MgZn3Se4 [P-43m], substitutional Sb impurity at the Se site, ordered alloy by r2SCAN meta-GGA (remark: this charge state isn't settled) => Bader charge of the Sb atom in charge state +1 -0.33 e